Compound; Symmetry; Case; Theory; Calculated minimum direct energy gap [eV]
3R-RhCuO2; -; -; r2SCAN meta-GGA; 1.494
orthorhombic Mg3CaH8; Immm; under 4.5 GPa pressure; r2SCAN0; 5.540